Relaxed structures from a DFT study of interstitial O near the interface of ZrO2/SiO2 on Si(001)

They can include metastable forms and reference structures, such as a clean host or a free molecule. Learned potentials proposed many of the starting structures, and made any amorphous part.

A periodic cell (H4O131Si122Zr33, charge -2), relaxed in r2SCAN:
290
Lattice="10.8885 0 0 0 10.8885 0 1.0815 -0.3679 38.1182" pbc="T T T"
O 8.394 8.157 0.281
Si 1.685 1.731 0.415
O 2.973 2.7 0.361
Si 4.096 3.88 0.435
Si 2.063 6.992 0.398
Si 9.544 9.306 0.353
Si 4.152 9.355 0.448
Si 7.303 6.962 0.459
Si 7.563 1.809 0.6
Si 9.257 3.563 0.641
Si 2.884 0.029 1.643
Si 0.312 8.123 1.585
Si 5.748 2.777 1.738
Si 5.7 8.152 1.739
Si 8.522 0.032 1.775
Si 8.373 5.378 1.814
Si 3.054 5.453 1.835
Si 0.163 2.724 1.875
Si 4.328 1.355 3.018
Si 9.835 6.783 3.035
Si 1.593 9.514 3.039
Si 1.583 4.133 3.131
Si 7.07 9.551 3.071
Si 9.834 1.295 3.245
Si 7.003 4.106 3.21
Si 4.395 6.812 3.177
Si 5.67 0.002 4.427
Si 2.974 2.718 4.416
Si 2.972 8.191 4.442
Si 8.447 8.155 4.402
Si 8.41 2.71 4.499
Si 0.242 5.47 4.495
Si 0.305 10.82 4.53
Si 5.697 5.463 4.574
Si 7.027 1.35 5.817
Si 1.65 1.359 5.833
Si 4.297 4.07 5.836
Si 9.775 4.087 5.847
Si 1.614 6.831 5.819
Si 4.331 9.538 5.827
Si 9.777 9.486 5.832
Si 7.101 6.831 5.851
Si 2.989 0.011 7.215
Si 8.404 -0.015 7.155
Si 0.26 2.715 7.186
Si 5.677 2.717 7.177
Si 8.426 5.444 7.221
Si 2.953 5.457 7.176
Si 0.246 8.145 7.202
Si 5.705 8.18 7.191
Si 9.754 1.349 8.524
Si 1.604 4.106 8.543
Si 7.03 4.072 8.547
Si 4.331 6.797 8.54
Si 1.603 9.518 8.546
Si 4.351 1.377 8.573
Si 9.782 6.801 8.587
Si 7.068 9.54 8.554
Si 5.728 0.019 9.916
Si 11.09 -0.033 9.882
Si 8.38 2.696 9.899
Si 2.991 2.777 9.893
Si 5.678 5.433 9.915
Si 11.132 5.431 9.934
Si 2.982 8.168 9.903
Si 8.404 8.169 9.931
Si 1.592 1.372 11.129
Si 9.713 4.073 11.246
Si 4.382 9.531 11.242
Si 7.057 1.353 11.339
Si 4.348 4.097 11.333
Si 1.615 6.81 11.268
Si 7.02 6.805 11.274
Si 9.738 9.528 11.323
Si 2.996 0.076 12.458
Si 11.086 2.646 12.491
Si 8.364 5.445 12.63
Si 11.139 8.16 12.634
Si 8.357 -0.046 12.749
Si 5.708 2.72 12.717
Si 2.99 5.507 12.661
Si 5.704 8.177 12.674
Si 1.552 4.034 13.77
Si 1.693 9.598 13.802
Si 4.305 1.306 13.991
Si 9.803 1.319 13.989
Si 9.755 6.802 13.984
Si 7.036 4.112 14.097
Si 4.276 6.922 14.095
Si 7.022 9.475 14.2
Si 2.644 2.509 15.126
Si 10.959 5.174 15.134
Si 0.576 0.172 15.217
Si 8.745 2.954 15.265
Si 3.301 8.772 15.285
Si 5.121 10.394 15.299
Si 5.861 5.767 15.364
Si 8.257 7.841 15.5
O 1.589 1.377 15.657
O 9.869 4.07 15.737
O 7.079 6.758 15.821
H 0.866 5.808 16.207
O 3.06 3.318 16.468
O 8.196 2.177 16.594
O 11.215 10.24 16.615
H 5.404 -0.065 16.698
O 2.514 8.66 16.749
O 5.082 5.431 16.753
O 8.936 8.127 16.969
Si 1.301 9.366 17.601
O 6.474 3.592 17.875
Si 2.577 3.389 18.016
O 10.017 5.932 18.002
Si 7.844 2.747 18.077
O 1.055 3.997 18.103
Si 5.302 4.673 18.161
Si 9.788 7.525 18.229
O 11.242 8.238 18.263
O 2.639 1.913 18.64
O 9.213 3.503 18.553
O 3.82 4.22 18.678
Si 10.493 4.526 18.688
O 1.968 10.276 18.752
O 7.383 1.577 19.062
O 5.939 5.604 19.31
Si 2.042 0.771 19.61
O 8.988 7.79 19.63
O 11.416 1.257 19.955
O 6.576 10.15 20.064
O 10.739 4.804 20.244
Si 7.468 0.605 20.348
O 9.067 0.308 20.484
Si 6.37 5.264 20.843
O 2.912 0.604 20.946
Si 10.335 1.063 21.123
O 7.817 4.605 21.093
Si 9.187 8.072 21.228
Zr 5.912 8.884 21.436
O 5.266 4.228 21.464
O 6.358 6.745 21.508
O 10.391 9.018 21.533
O 7.024 1.255 21.743
O 3.213 5.806 21.685
O 4.043 8.277 21.755
O 9.992 2.469 21.916
Zr 9.718 4.524 21.873
O 9.32 6.665 22.077
O 7.864 8.665 22.058
O 2.859 3.183 22.204
Si 3.872 4.43 22.229
O 1.484 7.703 22.221
O 10.952 0.316 22.42
Si 2.974 7.242 22.389
O 5.214 10.409 22.683
Zr 3.188 1.082 22.88
O 11.294 4.859 23.196
Zr 11.524 9.259 23.182
Zr 7.588 6.738 23.359
O 2.524 9.992 23.385
Zr 6.514 0.916 23.666
O 4.879 2.064 23.718
O 1.574 1.839 23.793
O 6.45 5.131 23.821
O 3.819 4.698 23.868
O 8.844 4.916 23.957
O 5.848 7.749 23.991
Zr 10.395 1.572 24.067
O 8.37 2.035 24.067
O 3.326 7.301 24.061
Zr 1.857 3.853 24.22
Zr 4.36 9.308 24.289
Zr 10.398 6.031 24.844
O 8.726 7.49 24.843
O 11.434 7.849 24.751
O 10.611 10.632 24.823
Zr 7.476 3.679 25.047
Zr 5.005 6.032 25.006
O 6.226 10.166 24.979
O 3.714 0.366 25.204
O 10.966 3.154 25.315
O 1.368 5.501 25.564
O 6.552 1.712 25.678
O 5.581 4.107 25.887
O 2.7 3.051 25.953
Zr 4.558 2.276 26.057
Zr 2.098 7.343 26.113
O 3.694 8.771 26.175
O 6.667 6.317 26.353
O 3.739 6.056 26.578
O 8.582 9.756 26.595
O 9.75 6.025 26.716
O 7.99 3.79 26.942
Zr 8.269 7.604 26.878
Zr 10.472 10.46 26.91
Zr 6.754 10.612 26.894
O 1.455 0.819 26.966
O 1.222 9.136 27.002
O 9.901 1.519 27.076
Zr 2.971 10.454 27.102
Zr 0.897 2.762 27.235
O 4.769 0.676 27.483
O 6.528 8.771 27.76
Zr 6.439 4.858 27.884
O 4.956 3.306 28.123
O 1.845 6.902 28.18
O 9.888 7.944 28.198
O 7.327 1.084 28.282
O 10.359 3.979 28.337
O 2.259 3.737 28.4
Zr 8.876 2.511 28.537
Zr 3.239 5.499 28.596
O 7.892 6.235 28.641
Zr 9.841 5.889 28.956
O 5.166 6.237 28.952
O 10.537 10.368 28.982
O 2.708 9.706 29.059
Zr 11.63 8.537 29.172
Zr 5.607 1.741 29.295
O 11.67 1.886 29.45
O 7.243 3.507 29.458
Zr 5.87 8.125 29.604
O 5.504 10.446 29.84
O 3.647 1.449 29.883
Zr 2.255 2.911 30.341
O 10.994 6.925 30.279
O 9.177 1.885 30.412
O 2.916 5.025 30.466
Zr 3.707 10.341 30.688
Zr 10.762 0.492 30.775
O 7.308 8.005 30.839
O 9.4 4.696 30.968
O 4.442 8.41 30.99
O 11.592 9.37 31.055
O 5.733 2.51 31.217
Zr 7.76 3.289 31.554
O 0.957 3.779 31.702
O 1.74 0.904 31.789
O 3.376 3.241 32.228
Si 10.501 4.551 32.153
O 9.695 0.027 32.434
O 6.864 4.811 32.39
O 2.303 7.231 32.392
Zr 11.106 7.92 32.437
Si 7.584 8.266 32.428
O 4.204 0.86 32.52
Si 4.736 2.425 32.517
Zr 2.538 5.204 32.614
O 9.109 7.859 32.64
O 7.685 1.666 32.665
O 7.295 9.839 32.733
O 4.506 5.922 32.841
O 11.13 5.864 32.823
O 3.002 9.747 32.778
Si 8.245 0.236 33.134
Si 2.679 0.419 33.051
Zr 4.07 7.872 33.101
O 6.362 7.441 33.243
O 9.842 3.603 33.324
Si 6.32 5.699 33.65
O 5.407 2.767 33.869
O 11.318 8.866 34.196
O 7.814 5.858 34.447
O 2.317 0.936 34.495
O 2.356 5.293 34.584
O 8.158 0.281 34.762
Si 10.265 3.512 34.94
O 5.566 4.954 34.886
O 3.58 7.578 35.019
O 11.789 2.97 35.208
Si 5.322 3.412 35.469
Si 2.277 2.149 35.605
O 9.2 2.517 35.583
O 3.67 2.935 35.623
O 10.031 4.979 35.575
Si 8.826 6.089 35.638
O 9.505 7.557 35.57
Si 10.948 8.29 35.649
Si 2.559 6.473 35.655
Si 7.95 1.511 35.801
O 6.555 2.282 35.86
O 1.164 7.197 36.061
O 10.926 9.357 36.913
O 2.096 1.356 37.036
O 5.436 4.036 37.086
O 2.944 5.835 37.114
O 8.073 5.995 37.099
O 8.21 0.841 37.267
H 5.872 9.568 37.356
H 10.88 3.61 37.454
O 4.147 7.851 38.114

A periodic cell (H4O131Si122Zr33, charge -2), relaxed in r2SCAN:
290
Lattice="10.8885 0 0 0 10.8885 0 1.0815 -0.3679 38.1182" pbc="T T T"
O 3.033 2.709 0.345
O 8.46 8.189 0.323
Si 1.752 1.729 0.407
Si 4.142 3.902 0.413
Si 2.118 7.004 0.365
Si 9.608 9.342 0.39
Si 4.214 9.362 0.445
Si 7.398 6.972 0.525
Si 7.596 1.83 0.597
Si 9.311 3.566 0.653
Si 2.948 0.036 1.647
Si 0.378 8.133 1.586
Si 5.794 2.806 1.739
Si 5.752 8.157 1.749
Si 8.557 0.058 1.786
Si 3.096 5.467 1.819
Si 0.222 2.719 1.871
Si 8.454 5.378 1.861
Si 4.383 1.371 3.02
Si 1.652 9.522 3.043
Si 1.634 4.139 3.125
Si 9.91 6.798 3.056
Si 7.117 9.561 3.08
Si 7.052 4.114 3.227
Si 4.438 6.815 3.176
Si 9.882 1.308 3.251
Si 5.718 0.012 4.433
Si 3.021 2.726 4.417
Si 3.023 8.197 4.448
Si 8.498 8.164 4.408
Si 8.459 2.716 4.511
Si 0.304 5.472 4.506
Si 0.351 10.824 4.53
Si 5.74 5.471 4.581
Si 1.693 1.366 5.833
Si 7.075 1.354 5.827
Si 4.341 4.075 5.842
Si 1.668 6.836 5.83
Si 4.377 9.546 5.832
Si 9.825 9.492 5.839
Si 9.822 4.096 5.854
Si 7.146 6.84 5.854
Si 3.029 0.016 7.217
Si 8.45 -0.012 7.164
Si 0.303 2.718 7.19
Si 5.72 2.72 7.182
Si 8.467 5.45 7.225
Si 3 5.46 7.186
Si 0.291 8.147 7.208
Si 5.749 8.186 7.197
Si 9.796 1.353 8.531
Si 1.645 4.109 8.548
Si 4.375 6.801 8.547
Si 4.39 1.38 8.576
Si 7.07 4.076 8.551
Si 9.822 6.806 8.592
Si 1.644 9.522 8.551
Si 7.11 9.543 8.561
Si 5.765 0.021 9.919
Si 11.128 -0.032 9.889
Si 8.417 2.697 9.904
Si 3.028 2.777 9.899
Si 5.717 5.434 9.922
Si 11.168 5.432 9.937
Si 3.02 8.17 9.908
Si 8.442 8.169 9.937
Si 1.627 1.374 11.135
Si 4.417 9.534 11.245
Si 7.09 1.354 11.343
Si 4.383 4.098 11.338
Si 9.748 4.075 11.25
Si 1.649 6.81 11.271
Si 7.056 6.806 11.281
Si 9.774 9.528 11.329
Si 3.03 0.076 12.463
Si 11.116 2.646 12.495
Si 8.396 5.442 12.636
Si 11.17 8.155 12.638
Si 5.739 2.718 12.723
Si 3.02 5.505 12.666
Si 5.734 8.176 12.677
Si 8.386 -0.048 12.752
Si 1.579 4.034 13.775
Si 1.724 9.595 13.802
Si 4.335 1.305 14
Si 9.83 1.318 13.992
Si 9.784 6.799 13.991
Si 7.065 4.11 14.102
Si 4.303 6.923 14.096
Si 7.047 9.474 14.202
Si 2.666 2.504 15.13
Si 10.984 5.168 15.144
Si 0.599 0.165 15.215
Si 8.769 2.947 15.274
Si 3.326 8.77 15.291
Si 5.148 10.392 15.307
Si 5.883 5.763 15.365
Si 8.277 7.838 15.5
O 1.614 1.366 15.657
O 9.895 4.062 15.745
O 7.1 6.755 15.824
H 0.89 5.802 16.218
O 3.067 3.312 16.477
O 8.212 2.167 16.598
O 11.231 10.228 16.608
H 5.435 -0.069 16.706
O 5.093 5.425 16.747
O 2.532 8.653 16.751
O 8.954 8.131 16.966
Si 1.314 9.356 17.6
O 6.469 3.572 17.86
Si 2.576 3.385 18.023
O 10.019 5.928 18
Si 7.842 2.735 18.079
O 1.053 3.992 18.107
Si 5.304 4.66 18.154
Si 9.798 7.522 18.228
O 11.255 8.229 18.262
O 9.205 3.502 18.556
O 2.634 1.912 18.652
O 3.821 4.219 18.677
Si 10.489 4.521 18.689
O 1.974 10.272 18.749
O 7.376 1.571 19.069
O 5.949 5.585 19.302
Si 2.034 0.763 19.613
O 8.988 7.79 19.621
O 11.404 1.241 19.953
O 6.555 10.14 20.066
O 10.733 4.799 20.245
Si 7.451 0.592 20.354
O 9.051 0.299 20.488
Si 6.356 5.249 20.842
O 2.9 0.593 20.951
Si 10.322 1.053 21.122
O 7.8 4.589 21.105
Si 9.168 8.067 21.222
Zr 5.88 8.87 21.434
O 5.241 4.219 21.454
O 6.337 6.734 21.499
O 10.369 9.012 21.54
O 3.183 5.795 21.674
O 4.01 8.26 21.703
O 7.002 1.233 21.752
O 9.982 2.461 21.915
Zr 9.707 4.521 21.873
O 7.842 8.654 22.049
O 9.297 6.656 22.063
O 2.831 3.173 22.197
Si 3.844 4.42 22.216
O 1.458 7.693 22.22
O 10.939 0.304 22.419
Si 2.951 7.236 22.371
O 5.189 10.384 22.695
Zr 3.163 1.071 22.884
O 11.273 4.876 23.2
Zr 11.5 9.243 23.188
Zr 7.569 6.734 23.344
O 2.502 9.979 23.39
Zr 6.487 0.885 23.675
O 4.859 2.045 23.704
O 1.546 1.834 23.79
O 6.43 5.13 23.804
O 3.792 4.691 23.855
O 8.824 4.905 23.953
O 3.308 7.298 24.045
O 5.824 7.748 23.968
Zr 10.37 1.552 24.061
O 8.344 2.007 24.058
Zr 1.83 3.848 24.208
Zr 4.332 9.304 24.309
O 8.7 7.482 24.837
O 11.405 7.827 24.76
O 10.581 10.611 24.822
Zr 10.363 6.011 24.869
Zr 7.452 3.655 25.013
Zr 4.978 6.029 24.982
O 6.188 10.145 25.016
O 3.687 0.364 25.209
O 10.925 3.154 25.293
O 1.327 5.482 25.595
O 6.516 1.695 25.669
O 5.564 4.094 25.848
O 2.668 3.043 25.929
Zr 4.522 2.254 26.049
Zr 2.07 7.333 26.123
O 3.656 8.766 26.185
O 6.612 6.33 26.351
O 3.717 6.051 26.564
O 8.534 9.749 26.609
O 9.665 6.022 26.737
O 7.976 3.782 26.907
Zr 8.227 7.609 26.864
Zr 10.433 10.45 26.913
Zr 6.7 10.609 26.937
O 1.421 0.811 26.961
O 1.184 9.124 27.021
O 9.871 1.516 27.061
Zr 2.932 10.44 27.133
Zr 0.851 2.75 27.206
O 4.74 0.649 27.494
Zr 6.391 4.793 27.817
O 6.497 8.759 27.85
O 4.899 3.294 28.052
O 7.302 1.129 28.238
O 1.817 6.888 28.175
O 9.835 7.935 28.211
O 10.315 4.001 28.341
O 2.22 3.667 28.374
Zr 8.867 2.505 28.54
Zr 3.174 5.428 28.559
O 7.761 6.3 28.678
Zr 9.753 5.895 28.987
O 5.12 6.057 28.976
O 10.502 10.36 28.974
O 2.71 9.711 29.079
Zr 11.593 8.519 29.177
Zr 5.574 1.776 29.311
O 11.571 1.876 29.443
O 7.212 3.512 29.426
Zr 6.014 7.806 29.582
O 3.591 1.469 29.862
O 5.607 -0.205 29.955
Zr 2.167 2.887 30.341
O 10.937 6.906 30.268
O 9.112 1.897 30.431
O 2.778 4.997 30.416
Zr 3.827 10.35 30.655
Zr 10.717 0.475 30.785
O 7.378 7.928 30.923
O 4.583 8.385 30.878
O 9.314 4.7 30.982
O 11.498 9.367 31.053
O 5.636 2.686 31.19
Zr 7.698 3.251 31.53
O 11.737 3.78 31.666
O 1.666 0.912 31.82
O 3.248 3.247 32.241
Si 10.42 4.56 32.163
O 9.596 0.001 32.403
O 2.196 7.297 32.371
O 4.196 0.92 32.462
Si 4.655 2.51 32.493
O 6.975 4.813 32.483
Zr 11.085 7.965 32.483
Si 7.59 8.228 32.503
O 7.548 1.607 32.608
Zr 2.407 5.232 32.567
O 4.296 5.906 32.597
O 3.07 9.754 32.669
O 11.055 5.881 32.815
O 9.105 7.869 32.792
O 7.219 9.78 32.821
Si 2.697 0.41 33.003
Zr 4.071 7.78 32.979
Si 8.161 0.213 33.126
O 6.427 7.316 33.328
O 9.835 3.608 33.374
O 5.356 2.862 33.831
Si 6.649 5.677 33.799
O 11.355 8.955 34.22
O 2.423 0.887 34.488
O 2.325 5.328 34.562
O 8.072 5.788 34.559
O 8.172 0.332 34.751
O 5.64 5.028 34.864
O 3.695 7.541 34.934
Si 10.346 3.492 34.959
O 11.849 2.894 35.173
Si 5.342 3.457 35.438
Si 2.348 2.109 35.585
O 9.253 2.546 35.637
O 3.703 2.961 35.632
Si 2.648 6.495 35.615
O 10.249 4.956 35.652
O 9.67 7.551 35.657
Si 11.069 8.371 35.687
Si 7.979 1.556 35.795
O 6.598 2.35 35.775
Si 9.066 6.068 35.76
O 1.335 7.332 36.084
O 2.174 1.326 37.025
O 10.993 9.422 36.958
O 5.479 4.064 37.061
O 3.027 5.845 37.078
O 8.242 5.956 37.169
O 8.189 0.885 37.268
H 5.942 9.58 37.362
H 10.946 3.626 37.476
O 4.205 7.867 38.099

A periodic cell (H4O131Si122Zr33), relaxed in r2SCAN:
290
Lattice="10.8885 0 0 0 10.8885 0 1.0815 -0.3679 38.1182" pbc="T T T"
O 2.868 2.725 0.178
O 8.336 8.129 0.214
Si 4.053 3.845 0.31
Si 9.489 9.275 0.309
Si 2.015 7.033 0.41
Si 4.105 9.384 0.445
Si 1.607 1.726 0.45
Si 7.203 6.993 0.483
Si 7.53 1.793 0.618
Si 9.193 3.577 0.645
Si 2.834 0.047 1.647
Si 0.256 8.137 1.581
Si 5.686 2.775 1.687
Si 3.049 5.454 1.75
Si 8.504 0.018 1.762
Si 8.301 5.395 1.799
Si 5.645 8.199 1.763
Si 0.116 2.763 1.886
Si 4.28 1.373 3.009
Si 9.782 6.789 3.021
Si 1.54 9.526 3.034
Si 1.575 4.156 3.102
Si 7.043 9.57 3.079
Si 9.8 1.298 3.234
Si 6.936 4.111 3.182
Si 4.357 6.805 3.154
Si 5.637 0.024 4.416
Si 2.937 2.735 4.41
Si 2.925 8.186 4.417
Si 8.41 8.163 4.401
Si 8.358 2.712 4.469
Si 0.218 5.487 4.466
Si 0.268 10.833 4.53
Si 5.654 5.467 4.564
Si 1.616 1.37 5.825
Si 6.989 1.365 5.811
Si 4.259 4.081 5.833
Si 9.742 4.091 5.809
Si 1.573 6.843 5.81
Si 7.065 6.834 5.839
Si 4.293 9.54 5.798
Si 9.741 9.496 5.828
Si 8.367 -0.003 7.146
Si 2.959 0.015 7.196
Si 0.22 2.725 7.167
Si 5.643 2.729 7.171
Si 8.4 5.448 7.198
Si 2.914 5.469 7.166
Si 0.211 8.157 7.196
Si 5.668 8.188 7.173
Si 9.721 1.359 8.512
Si 1.566 4.113 8.527
Si 7.004 4.081 8.533
Si 4.297 6.806 8.527
Si 1.574 9.526 8.535
Si 7.033 9.546 8.539
Si 4.321 1.378 8.559
Si 9.75 6.806 8.573
Si 5.698 0.023 9.906
Si 11.06 -0.024 9.867
Si 8.351 2.704 9.889
Si 2.959 2.782 9.874
Si 5.651 5.443 9.899
Si 11.101 5.44 9.922
Si 2.953 8.176 9.894
Si 8.372 8.175 9.915
Si 1.564 1.379 11.113
Si 9.686 4.082 11.236
Si 4.356 9.534 11.235
Si 7.03 1.357 11.327
Si 4.32 4.101 11.312
Si 1.587 6.817 11.257
Si 6.992 6.814 11.262
Si 9.708 9.535 11.307
Si 2.969 0.084 12.442
Si 11.062 2.653 12.475
Si 2.966 5.51 12.646
Si 8.34 5.458 12.618
Si 11.111 8.17 12.62
Si 8.33 -0.041 12.738
Si 5.679 2.725 12.701
Si 5.681 8.179 12.67
Si 1.529 4.038 13.756
Si 1.669 9.605 13.786
Si 4.28 1.308 13.976
Si 9.784 1.324 13.972
Si 9.733 6.813 13.977
Si 7.013 4.118 14.076
Si 4.254 6.915 14.087
Si 6.999 9.48 14.197
Si 2.623 2.512 15.111
Si 10.939 5.181 15.119
Si 0.557 0.18 15.205
Si 8.728 2.967 15.238
Si 3.275 8.766 15.262
Si 5.091 10.395 15.287
Si 5.846 5.763 15.357
Si 8.236 7.845 15.502
O 1.567 1.384 15.658
O 9.847 4.081 15.728
O 7.057 6.762 15.813
H 0.844 5.81 16.199
O 3.054 3.327 16.45
O 8.175 2.193 16.569
O 11.191 10.238 16.601
H 5.366 -0.061 16.688
O 2.479 8.634 16.725
O 5.099 5.414 16.764
O 8.903 8.108 16.989
Si 1.276 9.351 17.572
O 6.474 3.571 17.939
Si 2.581 3.383 17.997
O 10.018 5.921 18.02
Si 7.855 2.734 18.061
O 1.06 3.986 18.111
Si 5.3 4.659 18.169
Si 9.773 7.511 18.233
O 11.215 8.244 18.271
O 2.655 1.9 18.61
O 9.221 3.484 18.553
O 3.817 4.208 18.681
Si 10.497 4.51 18.68
O 1.965 10.255 18.723
O 7.445 1.53 19.032
O 5.917 5.591 19.343
Si 2.056 0.752 19.558
O 8.985 7.746 19.66
O 11.444 1.253 19.946
O 6.632 10.11 20.027
Si 7.521 0.567 20.312
O 10.732 4.77 20.251
O 9.111 0.254 20.498
O 2.937 0.565 20.898
Si 6.365 5.207 20.854
Si 10.378 1.024 21.115
O 7.818 4.564 21.115
Si 9.184 8.01 21.255
Zr 5.955 8.823 21.354
O 5.289 4.153 21.494
O 6.343 6.67 21.571
O 10.375 8.964 21.59
O 7.065 1.225 21.708
O 3.254 5.748 21.742
O 10.019 2.414 21.934
Zr 9.718 4.472 21.863
O 4.108 8.231 21.962
O 9.319 6.612 22.122
O 7.844 8.603 22.071
O 2.855 3.137 22.207
O 1.517 7.648 22.242
Si 3.898 4.355 22.259
O 11.03 0.28 22.405
Si 2.994 7.166 22.46
O 5.328 10.311 22.639
Zr 3.155 1.018 22.819
O 11.292 4.816 23.204
Zr 0.661 9.214 23.185
Zr 7.571 6.64 23.392
O 2.552 9.947 23.357
Zr 6.58 0.857 23.61
O 4.889 1.963 23.67
O 1.604 1.803 23.818
O 3.857 4.577 23.917
O 6.455 5.013 23.925
Zr 10.423 1.533 24.049
O 8.848 4.872 23.999
O 8.406 2.001 24.081
O 3.321 7.188 24.128
O 5.869 7.62 24.127
Zr 1.846 3.825 24.224
Zr 4.41 9.197 24.215
Zr 10.412 6.016 24.823
O 11.442 7.829 24.77
O 10.631 10.596 24.833
O 8.71 7.458 24.863
O 6.224 10.142 24.966
Zr 7.506 3.624 25.132
Zr 5.018 5.935 25.094
O 3.705 0.308 25.162
O 10.981 3.093 25.336
O 6.581 1.677 25.634
O 1.369 5.465 25.56
Zr 4.532 2.203 25.819
O 2.704 3.024 25.988
O 5.579 4.012 26.064
Zr 2.119 7.307 26.126
O 3.716 8.746 26.135
O 6.691 6.266 26.448
O 3.738 6.022 26.634
O 8.575 9.773 26.607
O 9.768 5.995 26.708
Zr 6.767 -0.244 26.866
Zr 8.278 7.599 26.879
Zr 10.5 10.39 26.904
O 1.463 0.786 27.002
O 7.994 3.751 27.04
O 1.285 9.124 26.994
Zr 3.026 10.46 27.022
O 9.92 1.455 27.115
Zr 0.94 2.736 27.242
O 4.71 0.875 27.456
O 6.489 8.815 27.715
Zr 6.495 4.915 28.046
O 9.977 7.979 28.102
O 1.837 6.844 28.184
O 7.265 1.124 28.303
O 10.386 3.928 28.337
O 2.258 3.747 28.448
Zr 8.888 2.477 28.497
O 4.907 3.671 28.63
Zr 3.348 5.471 28.634
O 8.025 6.209 28.692
Zr 9.963 5.891 28.873
O 5.197 6.394 28.987
O 2.795 9.665 29.004
O 10.625 10.345 29.016
Zr 0.838 8.527 29.133
Zr 5.606 1.851 29.372
O 0.854 1.905 29.547
O 7.318 3.461 29.565
Zr 5.781 8.322 29.584
O 5.395 10.494 29.809
O 3.703 1.507 30.021
O 10.992 7.001 30.286
O 9.207 1.786 30.428
Zr 2.337 2.982 30.377
O 2.799 5.157 30.51
O 7.365 8.268 30.646
Zr 3.575 10.359 30.684
Zr 10.907 0.479 30.764
O 9.587 4.586 30.988
O 4.417 8.502 31.093
O 0.973 9.396 31.052
O 5.919 2.345 31.432
Zr 8.033 3.136 31.534
O 7.141 5.878 31.708
O 1.939 0.932 31.781
O 1.12 3.705 31.936
O 3.65 3.471 32.145
Si 10.629 4.511 32.218
Si 7.675 8.555 32.208
Zr 11.152 7.931 32.364
O 9.957 0.131 32.523
O 6.874 4.604 32.51
O 2.424 7.266 32.476
O 9.15 8.017 32.491
O 7.479 10.129 32.472
Zr 2.601 5.244 32.649
Si 4.885 2.598 32.681
O 11.232 5.876 32.814
O 7.924 1.779 32.927
O 3.153 9.894 32.892
O 4.222 1.164 33.082
O 4.77 6.056 33.135
O 6.44 7.873 33.122
Si 8.489 0.298 33.176
Si 2.713 0.538 33.176
Si 6.419 6.149 33.217
Zr 4.072 8.061 33.232
O 9.833 3.614 33.34
O 5.448 3.275 34.052
O 11.272 8.764 34.168
O 1.893 0.832 34.501
O 2.461 5.226 34.616
O 7.307 5.968 34.581
O 8.331 0.079 34.788
Si 10.014 3.475 34.993
O 3.425 7.638 35.071
O 11.538 2.928 35.349
O 8.825 2.534 35.527
O 9.658 4.957 35.526
O 9.316 7.531 35.456
O 3.506 2.528 35.555
Si 5.135 2.776 35.58
Si 8.525 6.133 35.645
Si 10.811 8.181 35.595
O 6.236 1.559 35.737
Si 1.969 1.968 35.668
Si 2.456 6.456 35.668
Si 7.852 1.255 35.797
O 11.845 6.994 35.963
O 5.461 3.787 36.824
O 10.865 9.253 36.842
O 1.884 1.244 37.118
O 2.881 5.865 37.123
O 7.843 6.07 37.123
O 8.178 0.77 37.293
H 5.827 9.589 37.348
H 10.765 3.627 37.437
O 4.107 7.875 38.093
